{"formula": "Mo3Ta2W2", "sg": "C2/m", "xc": "PBEsol", "density of electronic states g(E) within roughly 0.2 eV on either side of the Fermi level [states/eV per atom]": 0.437}
{"formula": "TaVW2", "sg": "Pmmm", "xc": "PBEsol", "density of electronic states g(E) within roughly 0.2 eV on either side of the Fermi level [states/eV per atom]": 0.877, "avg. Fermi velocity vF [10⁵ m/s]": 5.111}
{"formula": "Ag2La", "sg": "Imma", "xc": "r2SCAN", "density of electronic states g(E) within roughly 0.2 eV on either side of the Fermi level [states/eV per atom]": 0.789}
{"formula": "AuMn2O4Ti", "sg": "Pmmm", "xc": "PBEsol", "density of electronic states g(E) within roughly 0.2 eV on either side of the Fermi level [states/eV per atom]": 0.215, "spin polarization around the Fermi energy [%]": -63.95, "largest atomic spin magnetic moment [μB]": 3.904}
{"formula": "CuNi2Sn", "sg": "P-6m2", "xc": "RPBE", "density of electronic states g(E) within roughly 0.2 eV on either side of the Fermi level [states/eV per atom]": 0.588}
{"formula": "CsCl-type LaHg", "sg": "Pm-3m", "xc": "WC", "density of electronic states g(E) within roughly 0.2 eV on either side of the Fermi level [states/eV per atom]": 1.379, "avg. Fermi velocity vF [10⁵ m/s]": 3.532, "direction-averaged Drude plasma frequency [eV]": 4.878, "orientationally averaged ρλ figure of merit [10⁻¹⁶ Ω m²]": 9.986}
{"formula": "GeSi", "sg": "Iba2", "case": "+3.6% (001) biaxial strain", "xc": "PBEsol", "remark": "doubtful", "density of electronic states g(E) within roughly 0.2 eV on either side of the Fermi level [states/eV per atom]": 0.144}
{"formula": "MoReSe4", "sg": "P-6m2", "xc": "PBE+D3(BJ)", "density of electronic states g(E) within roughly 0.2 eV on either side of the Fermi level [states/eV per atom]": 0.561}
{"formula": "NbSbTe4", "sg": "Cmmm", "xc": "LDA", "density of electronic states g(E) within roughly 0.2 eV on either side of the Fermi level [states/eV per atom]": 0.481}
{"formula": "N2TaV", "sg": "Amm2", "case": "+1.6% (001) biaxial strain", "xc": "PBE", "density of electronic states g(E) within roughly 0.2 eV on either side of the Fermi level [states/eV per atom]": 0.099, "energy relative to the unstrained structure [meV per atom]": 11.13, "average in-plane stress (σxx + σyy)/2 (tensile > 0) [GPa]": 11.22}
{"formula": "TaNbCo6", "sg": "P-6m2", "xc": "PBE", "density of electronic states g(E) within roughly 0.2 eV on either side of the Fermi level [states/eV per atom]": 0.913}
{"formula": "CoCuPt", "sg": "P3m1", "xc": "SCAN", "density of electronic states g(E) within roughly 0.2 eV on either side of the Fermi level [states/eV per atom]": 0.767, "spin polarization around the Fermi energy [%]": -60.81, "largest atomic spin magnetic moment [μB]": 2.043}
{"formula": "Fe2IrNi5", "sg": "I4/mmm", "case": "under 4 GPa", "xc": "optB88-vdW", "density of electronic states g(E) within roughly 0.2 eV on either side of the Fermi level [states/eV per atom]": 0.883, "spin polarization around the Fermi energy [%]": -34.48, "largest atomic spin magnetic moment [μB]": 2.879}
{"formula": "MoNb", "sg": "Cmmm", "case": "-2% (001) biaxial strain", "xc": "PBE", "density of electronic states g(E) within roughly 0.2 eV on either side of the Fermi level [states/eV per atom]": 0.624, "avg. Fermi velocity vF [10⁵ m/s]": 7.580, "energy relative to the unstrained structure [meV per atom]": 13.27, "average in-plane stress (σxx + σyy)/2 (tensile > 0) [GPa]": -6.412}
{"formula": "Ca2CoO6V", "sg": "P4/mmm", "xc": "PBE", "density of electronic states g(E) within roughly 0.2 eV on either side of the Fermi level [states/eV per atom]": 0.429, "spin polarization around the Fermi energy [%]": -65.68}
{"formula": "CrHfN2", "sg": "P-6m2", "case": "lattice fixed to that of HfMoN2", "xc": "PBEsol", "remark": "doubtful", "density of electronic states g(E) within roughly 0.2 eV on either side of the Fermi level [states/eV per atom]": 0.430, "avg. Fermi velocity vF [10⁵ m/s]": 1.472}
{"formula": "titanium nitride", "sg": "Fm-3m", "case": "lattice fixed to that of ZrN", "xc": "PBEsol", "density of electronic states g(E) within roughly 0.2 eV on either side of the Fermi level [states/eV per atom]": 0.574, "avg. Fermi velocity vF [10⁵ m/s]": 5.568, "Hill-averaged shear modulus GH [GPa]": 86.98, "Hill-averaged Young's modulus [GPa]": 196.5, "elastic stiffness constant C11 [GPa]": 153.1, "elastic stiffness constant C12 [GPa]": 56.02, "expt.": "unstrained TiN (NaCl type, Fm-3m): Young's modulus = 390 GPa; unstrained TiN (cubic, Fm-3m): shear modulus = 192 GPa"}
{"formula": "CrO6W", "sg": "P4/mmm", "xc": "PBE", "remark": "doubtful", "density of electronic states g(E) within roughly 0.2 eV on either side of the Fermi level [states/eV per atom]": 0.446, "largest atomic spin magnetic moment [μB]": 0.000}
{"formula": "C2HfTa", "sg": "P4/mmm", "case": "under 5 GPa", "xc": "PBE", "density of electronic states g(E) within roughly 0.2 eV on either side of the Fermi level [states/eV per atom]": 0.259, "avg. Fermi velocity vF [10⁵ m/s]": 8.203}
{"formula": "Ge3V", "sg": "Pm-3n", "case": "+1.5% [111] uniaxial strain", "xc": "LDA", "density of electronic states g(E) within roughly 0.2 eV on either side of the Fermi level [states/eV per atom]": 0.569, "largest atomic spin magnetic moment [μB]": 1.698}
{"formula": "Co3Fe5", "sg": "Im-3m", "xc": "PBEsol", "density of electronic states g(E) within roughly 0.2 eV on either side of the Fermi level [states/eV per atom]": 0.493, "spin polarization around the Fermi energy [%]": -34.78, "largest atomic spin magnetic moment [μB]": 2.653}
{"formula": "Re3FeSi4", "sg": "R3", "xc": "PBE", "density of electronic states g(E) within roughly 0.2 eV on either side of the Fermi level [states/eV per atom]": 0.587}
{"formula": "AsGaInN", "sg": "R3m", "xc": "PBEsol", "density of electronic states g(E) within roughly 0.2 eV on either side of the Fermi level [states/eV per atom]": 0.327}
{"formula": "GeNiPd2Pt2", "sg": "Pmmm", "xc": "PBEsol", "density of electronic states g(E) within roughly 0.2 eV on either side of the Fermi level [states/eV per atom]": 0.875, "spin polarization around the Fermi energy [%]": -37.44, "largest atomic spin magnetic moment [μB]": 0.641}